Computed values

crystal, space group, case, functional, result
GeSi₂N₄ (010) surface, No. 11, slab thickness = 4.5 Å, LDA, ionization potential (IP) 6.14 eV
Nb₃Te₄ (0001) surface, No. 176, slab thickness = 5.5 Å, PBE, WF 4.47 eV
Rh₄CuCoO₈, No. 216, -, LDA, net spin moment 0.26 μ_B/atom
BiSbTe₃, No. 160, "isolated sheet, 3-layer", LDA+SOC, WF 5.05 eV